First-principles data

Crystal	Case	Method	Remark	Log10 of the rate of crossing the barrier in s⁻¹ (from the gas at 1 Torr, per free site, 400 °C)	Log10 of the rate of crossing the barrier in s⁻¹ (from the gas at 1 Torr, per free site, 600 °C)	Log10 of the rate of crossing the barrier in s⁻¹ (from the gas at 1 Torr, per free site, 800 °C)	Log10 of the rate of crossing the barrier in s⁻¹ (from the gas at 1 Torr, per free site, 1000 °C)	Log10 of the rate constant of crossing the barrier in s⁻¹ (from the adsorbed state, 400 °C)	Log10 of the rate constant of crossing the barrier in s⁻¹ (from the adsorbed state, 600 °C)
Si(110) surface with all other surface sites capped by H	reaction Ge2H6(g) → Ge2H5* + H* (dissociative adsorption) at two top atoms that surface each other across a trough (bare Si and bare Si), 1.25 nm² cell	transition-state theory on HSE06-D3(BJ)//r2SCAN+rVV10	r2SCAN+rVV10 missed its lab check on barriers; a barrierless path may exist	4.2	3.6	3.2	3.0	11.9	12.0